We ran GGA-PBE on lithium rhodium fluoride (Li₂RhF₇) (No. 66) and found that its largest atom-resolved magnetic moment is 0.93 μ_B, its spontaneous magnetization is 0.16 T, its absolute spin polarisation at the Fermi level is 100 % and its energetic preference for ferromagnetism over the lowest-lying alternative ordering is 3 meV per magnetic atom.
We ran r²SCAN on iron chromium sulfide (FeCr₃S₆) (No. 2) and found that its largest atom-resolved magnetic moment is 3.46 μ_B, its spontaneous magnetization is 0.26 T and its energetic preference for ferromagnetism over the lowest-lying alternative ordering is -101 meV per magnetic atom.
We ran r²SCAN+rVV10 on ilmenite-type MnSnO3 (R-3) and found that its largest atom-resolved magnetic moment is 4.14 μ_B, its spontaneous magnetization is 0.00 T and its energetic preference for ferromagnetism over the lowest-lying alternative ordering is -21 meV per magnetic atom.
We ran r²SCAN+rVV10 on cesium rubidium vanadium hydride (CsRbV₂H₆) (No. 187) and found that its largest atom-resolved magnetic moment is 1.68 μ_B, its spontaneous magnetization is 0.00 T and its energetic preference for ferromagnetism over the lowest-lying alternative ordering is -316 meV per magnetic atom.
When lithium thallium chromium chloride (LiTl₂CrCl₆) (No. 164) is calculated with r²SCAN+U, the largest atom-resolved magnetic moment is 2.73 μ_B, the spontaneous magnetization is 0.00 T and the energetic preference for ferromagnetism over the lowest-lying alternative ordering is -2 meV per magnetic atom.
When CsMn₂AsS (No. 65) is calculated with r²SCAN+rVV10, the largest atom-resolved magnetic moment is 3.92 μ_B, the spontaneous magnetization is 0.00 T and the energetic preference for ferromagnetism over the lowest-lying alternative ordering is -474 meV per magnetic atom.
We ran r²SCAN+rVV10 on sodium hexabromorhenate (No. 148) and found that its largest atom-resolved magnetic moment is 1.99 μ_B, its spontaneous magnetization is 0.00 T and its energetic preference for ferromagnetism over the lowest-lying alternative ordering is -9 meV per magnetic atom.
When AgCuF8 (Imm2) is calculated with GGA-PBE, the largest atom-resolved magnetic moment is 0.46 μ_B, the spontaneous magnetization is 0.00 T, the absolute spin polarisation at the Fermi level is 0.0 % and the energetic preference for ferromagnetism over the lowest-lying alternative ordering is -11 meV per magnetic atom.
When iron vanadium fluoride (FeVF₆) (No. 148) is calculated with r²SCAN+U, the largest atom-resolved magnetic moment is 4.08 μ_B, the spontaneous magnetization is 0.35 T and the energetic preference for ferromagnetism over the lowest-lying alternative ordering is -57.7 meV per magnetic atom.
When tungsten disulfide (No. 6) is calculated with GGA-PBE, the largest atom-resolved magnetic moment is 0.11 μ_B, the spontaneous magnetization is 0.01 T, the absolute spin polarisation at the Fermi level is 8 % and the energetic preference for ferromagnetism over the lowest-lying alternative ordering is 3 meV per magnetic atom.
When the Y-Co-Ni-Cu compound Y₂Co₉Ni₆Cu₂ (No. 194) is calculated with r²SCAN, the largest atom-resolved magnetic moment is 1.88 μ_B, the spontaneous magnetization is 0.87 T, the absolute spin polarisation at the Fermi level is 44 % and the energetic preference for ferromagnetism over the lowest-lying alternative ordering is 70 meV per magnetic atom.
We ran r²SCAN+U on lithium palladium chromium fluoride (LiPdCrF₆) (No. 102) and found that its largest atom-resolved magnetic moment is 2.39 μ_B, its spontaneous magnetization is 0.11 T and its energetic preference for ferromagnetism over the lowest-lying alternative ordering is -30 meV per magnetic atom.